Formula & Symmetry & Functional & Electrons per atom (filled shells, Hg 5d) & Band centre from the valence band top (filled shells, Hg 5d) [eV] & Electrons per atom (filled shells, Ga 4s) & Band centre from the valence band top (filled shells, Ga 4s) [eV] & Electrons per atom (filled shells, Ga 4p) & Electrons per atom (filled shells, Se 4p) \\
\hline
Ga$_2$HgS$_3$Se & P1 & r²SCAN & 9.9 & -6.08 & 1.0 & -7.31 & 1.7 & 4.5 \\